First-principles data

orthorhombic SrCaZnAs2 (Cmc2_1) (+0.8% biaxial strain in the (100) plane) was studied in DFT (r2SCAN), where its calculated lowest direct bandgap equals 1.105 eV.

rhombohedral MgCd2ZnTe4 (R3m) was studied in DFT (LDA) (remark: doubtful: it includes the strain energy of another functional's geometry), where its ΔEf equals -0.44 eV atom⁻¹.